DFT results

We ran DD-PBE0 on HSE06 geometries on Cd incorporated on the Si sublattice in zincblende GeSi (an ordered alloy, charge -1, spin 1/2, about Cs symmetry) (remark: sensitive to the k-mesh) and found that its total spin-up minus spin-down population of the Cd atoms is 0.09 electrons, its total spin-up minus spin-down population of the Ge atoms is 0.59 electrons and its total spin-up minus spin-down population of the Si atoms is 0.31 electrons.